Task: estimate the HSE06 result for the W(Hf)-C(O) associate in ordered Hf0.5Zr0.5O2 (Pc, no. 7) (polar orthorhombic phase, Hf and Zr in alternate (001) planes, charge +1, spin 1/2, on the O site with 2 Hf and 1 Zr at a mean 2.11 Å, about C1 symmetry, nucleus: W with 1 C at 1.85 Å and 6 O at 1.99 to 2.28 Å, part of the defect, 1.85 Å from the atom with the most spin) (remark: transition-metal guests' couplings missed their lab check; this charge is never the stable one; the orbital term is left out, and may be large; the isotropic part lacks core polarization; in a test radical the isotropic part was over 25% off the all-electron value).
Answer: axial ¹⁸³W hyperfine coupling b (A∥ = a + 2b) -9.18 MHz

Q: What does rev-vdW-DF2 with spin-orbit coupling give for a stack of 6 WSe2 monolayers in AbA CaC AbA BcB AbA BcB order (sites labeled bottom to top, uppercase for anions and lowercase for cations) (remark: not checked against measurements)?
A: The share of the valence band maximum on layer 6 from the bottom is 5 %, the conduction band minimum relative to the vacuum above (at 0.56 of the way from Γ to K) is -4.189 eV, the share of the conduction band minimum on layer 1 from the bottom is 12 %, the share of the conduction band minimum on layer 2 from the bottom is 35 %, the share of the conduction band minimum on layer 3 from the bottom is 28 % and the share of the conduction band minimum on layer 4 from the bottom is 14 %.

Task: estimate the rev-vdW-DF2 result for N2H4 on MeCp-covered Rh(211) (MeCp coverage 1.7 nm⁻²) (periodic surface cell of 1.78 square nanometres) (remark: this method missed its lab check on clean surfaces; the layer has a lower arrangement that the search missed; the clean surface's cell may differ in width).
Answer: change in adsorption energy from the clean surface (positive if weaker) 0.27 eV

Task: estimate the r²SCAN result for a Zn atom (bonded to 4 O; 2.91 Å from the defect) at interstitial H (charge -1; as a hydroxyl; nearest metals Ga at 2.4 Å, In at 2.5 Å, Ga at 2.7 Å, Zn at 2.7 Å and In at 2.7 Å) in a-In–Ga–Zn–O with cation ratio In:Ga:Zn = 2:1:1 (remark: such values missed their lab check; a learned potential made the glass; metals trap two of the electrons, and in HSE06 such forms are almost never as stable as charge +1; includes a lasting rearrangement of the glass).
Answer: quadrupole coupling C_Q of ⁶⁷Zn 10.8 MHz and field-gradient asymmetry η 0.59

Task: estimate the PBEsol ΔSCF on r²SCAN+rVV10 geometries result for a surface O atom (bonded to H and 2 La; 0.2 Å above the adsorbate-free surface's top heavy atom) beside reacted F2 (split into 2 × F (on La)) on hydroxylated hexagonal La2O3(0001) surface at a coverage of 10.0 OH nm⁻² (coverage 0.83 × 10¹⁴ cm⁻²) (remark: its lab check passed, but had no case like this; one of several forms of this termination; the surface is metastable, as it has a lower form; the substrate's O line converged slowly; other products may be lower; a little less sure, as it converged slowly).
Answer: core-level O 1s binding-energy shift (relative to the substrate's own line) 1.97 eV

Task: estimate the LAK on r²SCAN geometries result for silicon-doped cubic-phase SrTiO3 (Pm-3m) (Si on 3.7% of Ti sites, 6.2×10²⁰ Si atoms per cm³) (periodic neutral impurities, r2SCAN lattice of the undoped host, spin-orbit coupling neglected) (remark: not checked against measurements).
Answer: dopant scattering potential for electrons (rms matrix element times cell volume, between states 0.54 Å⁻¹ apart and 0.04 eV from the band edge) 28 eV Å³

Task: estimate the r²SCAN+rVV10//rev-vdW-DF2 result for CH3CH2OH(ads) → CH2CH2OH(ads) + H(ads) on MeCp-covered Ru(0001) (1.9 MeCp/nm²) (periodic surface cell of 1.59 square nanometres) (remark: the same calculation in rev-vdW-DF2 missed its lab check on clean surfaces' barriers; any barrier to entering the layer is left out).
Answer: energy of the transition state relative to the gas-phase reactant 0.02 eV

Task: estimate the r²SCAN+rVV10 result for the reaction Si-O + H2 → Si-H + H-O of one molecule with one Si-O bond in amorphous ZrSiO4 (at one 1.61 Å bond picked for a low transition state, with the attacked Si bonded to 4 O, and the leaving O to 1 Si and 1 Zr at an angle of 126° to the bond, with the molecule beside it, before it reacts) (remark: a learned potential made the glass).
Answer: distance from the attacked Si to the leaving O 1.61 Å, distance from the attacked Si to the molecule's attacking H 3.81 Å, distance from the molecule's attacking H to the transferred H 0.75 Å and distance from the leaving O to the transferred H 2.25 Å

Task: estimate the r²SCAN on r²SCAN+rVV10 geometries result for 2H-MoTe2 (P63/mmc) with Zr on 4.17% of the Mo sites (5.4×10²⁰ cm⁻³) (bulk layered crystal, periodic array of neutral dopants, at the undoped r2SCAN+rVV10 lattice, site symmetry mm2, no spin-orbit coupling) (remark: not checked against measurements; another form is close in energy, and other methods may prefer it; its carriers are neither clearly free nor bound).
Answer: energy of the conduction valley at K relative to the band edge (undoped host) 0.139 eV, change on doping in the energy of the conduction valley at K relative to the band edge 0.020 eV and depth of the valence valley at K below the valence band edge (undoped host) 0.071 eV

Task: estimate the r²SCAN result for the V(Zn)-Al(Zn) associate in sphalerite zinc telluride (charge -1, Cs symmetry, local vibrational mode: the highest of 3, mainly a stretch of Te-Al).
Answer: share of the mode's kinetic energy (on the defect's Al) 0.88, share of the mode's kinetic energy (on a Te 2.60 Å from the defect's Al) 0.08 and angle of the motion from a ⟨111⟩ direction (for the defect's Al) 13 degrees

Q: What does r²SCAN give for NiSi (Pnma) (MnP-type structure, axes b < a < c, in uniaxial strain normal to (010), lateral lattice held) (remark: past the first instability in r2SCAN)?
A: The volume change (at 37.5% tensile strain) is 37.5 %.

Q: What does LAK on r²SCAN geometries give for an O atom (bonded to 3 Ga and 1 Zn; to 2 Ga and 1 Zn without the defect; 3.88 Å from the defect) at interstitial H (charge -1; as a hydroxyl; nearest metals Ga at 2.5 Å, Ga at 2.7 Å, Ga at 3.1 Å, Ga at 3.3 Å and Ga at 3.3 Å) in a-GaZnO (Ga:Zn = 2:1) (remark: such values missed their lab check; a learned potential made the glass; metals trap two of the electrons; includes a lasting rearrangement of the glass; the sign means little, as η is near 1)?
A: The quadrupole coupling C_Q of ¹⁷O is 2.94 MHz.

Q: What does HSE06 give for Mg on Hf's site next to W on Hf's site in monoclinic HfO2 (P21/c) (charge -1, spin 1/2, about C1 symmetry, nucleus: Mg with 7 O at 2.04 to 2.46 Å, part of the defect, 3.19 Å from the atom with the most spin) (remark: the isotropic part lacks core polarization)?
A: The isotropic ²⁵Mg hyperfine coupling a is -1.73 MHz and the axial ²⁵Mg hyperfine coupling b (A∥ = a + 2b) is -0.18 MHz.

Q: What does r²SCAN give for an additional cobalt atom in the amorphous GeO2 matrix (net charge +1, Fermi energy at midgap, cell average over ground-state sites) (remark: not checked against measurements; a learned potential made the glass)?
A: The solution energy (against bulk Co) is 0.60 eV and the solution energy (against a free Co atom) is -4.03 eV.

Task: estimate the HSE06 on r²SCAN geometries result for an In atom (bonded to 6 O; 2.13 Å from the defect) at an O vacancy (charge +2; the missing O was bonded to 1 In, 1 Ga and 1 Zn; nearest metals In at 2.1 Å, Ga at 2.4 Å, Zn at 2.7 Å, Ga at 3.6 Å and Ga at 3.7 Å) in InGaZnO4 quenched into the amorphous state at 3 K ps⁻¹ (remark: such values missed their lab check, which had only other elements; a learned potential made the glass; includes a lasting rearrangement of the glass).
Answer: quadrupole coupling C_Q of ¹¹⁵In 151 MHz

Q: What does RPBE//r²SCAN+rVV10 give for the reaction Pd* + CH3CN(g) → Pd(CH3CN)* at a top Pd atom (originally bonded to 4 Cl) on α-PdCl2(110) (1.55 nm² cell) (remark: not checked against measurements; a state may be metastable)?
A: The reaction energy of the ligand's uptake is 0.01 eV.

Q: What does PBEsol ΔSCF on HSE06 geometries give for an O atom (bonded to 1 In at 2.14 Å and 3 Hf at 2.21 to 2.40 Å; 1.5 Å into the amorphous HfO2 from the interface) in a stack of a-HfO2-coated a-InGaZnO4 (remark: atoms' shifts narrowly missed their lab check; one small model of the interface)?
A: The core-level O 1s binding-energy shift (relative to the mean line inside the amorphous HfO2) is 0.59 eV, the initial-state part of the O 1s shift (relative to the mean line inside the amorphous HfO2) is 0.78 eV and the final-state (screening) part of the O 1s shift (relative to the mean line inside the amorphous HfO2) is -0.19 eV.

Task: estimate the TASK on r²SCAN+rVV10 geometries result for S-doped 2H-MoTe2 (P63/mmc, 6.25% of Te sites substituted, 1.6×10²¹ cm⁻³) (layered crystal in bulk form, neutral dopant superlattice, r2SCAN+rVV10 cell parameters of the undoped host, SOC excluded) (remark: not checked against measurements; other states lie between the host-like edges).
Answer: theoretical gap between the doped cell's filled and empty bands (at the sampled k-points) 0.801 eV

Q: What does RPBE on rescaled r²SCAN geometries give for O bound to the Nb vacancy in niobium diboride (P6/mmm, no. 191) (O coordinated by 2 B, vacancy formation energy included, O from H2O releasing H2, removed Nb referenced to elemental Nb) (remark: not checked against measurements; the real crystal is probably full of vacancies, unlike this ideal one)?
A: The solution energy (without zero-point energy) is 4.51 eV and the solution energy (with zero-point energy from r2SCAN) is 4.34 eV.

Task: estimate the r²SCAN molecular dynamics result for the Al primary knock-on atom (PKA) in aluminium antimonide (F-43m, no. 216) (E_PKA = 20.6 eV, one run, T = 0 K, 144 atoms, CN = 4 (Sb), initial velocity along [-1 0.15 0.55], 46° off the PKA→bonded neighbor vector, impact parameter b = 1.2 Å to Sb 5.0 Å ahead).
Answer: distance of the struck atom from its site (at 404.51 fs) 4.83 Å, distance of the struck atom from its site (at 607.51 fs) 5.56 Å, distance of the struck atom from its site (at 911.2 fs) 4.83 Å and distance of the struck atom from its site (at 1369.18 fs) 4.84 Å

Task: estimate the rev-vdW-DF2 result for the reaction Ir(hfac)(CO)2(g) + 5 NH3(g) → Ir(s) + 2 CO2(g) + 5 HCN(g) + 5/2 H2(g) + 6 HF(g) (hfac: hexafluoroacetylacetonate) (remark: this method missed its lab check, putting depositions too far uphill).
Answer: electronic reaction energy 5.85 eV, reaction free energy with each gas at 1 bar (200 °C) -1.91 eV, reaction free energy with each gas at 1 bar (300 °C) -3.29 eV and reaction free energy with each gas at 1 bar (400 °C) -4.67 eV

Q: What does RPBE on rescaled r²SCAN geometries give for cleavage on the (0001) plane of PtCoO2 (R-3m) (delafossite structure, cut between atomic planes 2.00 Å apart, with O outermost on one side and Pt on the other) (remark: not checked against measurements)?
A: The relaxed work of separation (both faces together, in the 1×1 cell) is 3.03 J/m², the rigid work of separation (both faces together, unrelaxed) is 3.28 J/m² and the peak traction (in rigid separation, estimated at r2SCAN's peak opening) is 33.0 GPa.

Q: What does transition-state theory with Eckart tunneling on CCSD(T)//ωB97X-D3(BJ) give for the protonolysis reaction RuCl3F(g) + HF(g) → RuCl2F2(g) + HCl(g) (remark: the same calculation in ωB97M-V missed its lab check on rates; a ground state's spin is unsure; needs a change of spin, so may be far slower; another path, which needs no crossing of spins, may set the rate; its basis overbinds saddles with such heavy atoms, so the barrier is probably too low)?
A: The log10 of the rate constant in cm³ molecule⁻¹ s⁻¹ (100 °C, quintet path, high-pressure limit) is -16.8, the log10 of the rate constant in cm³ molecule⁻¹ s⁻¹ (200 °C, quintet path, high-pressure limit) is -15.9, the log10 of the rate constant in cm³ molecule⁻¹ s⁻¹ (300 °C, quintet path, high-pressure limit) is -15.3 and the log10 of the rate constant in cm³ molecule⁻¹ s⁻¹ (400 °C, quintet path, high-pressure limit) is -14.8.

Task: estimate the optB88-vdW//rev-vdW-DF2 result for the reaction Cu(P(CH3)3)(Cp)* + H* → Cu(P(CH3)3)* + CpH* on Cu(111) (remark: the same calculation in rev-vdW-DF2 missed its lab check; only an estimate, as no saddle converged).
Answer: activation barrier from the separately adsorbed reactants 0.73 eV